Computed values

| Formula | Space group | Theory | Remark | net magnetization [μ_B/atom] |
|---|---|---|---|---|
| BaCoPtP2 | I-4m2, no. 119 | vdW-DF2 | - | 0.33 |
| Cu3AuF8 | C2/m | r²SCAN+D3(BJ) | not the ground state | 0.17 |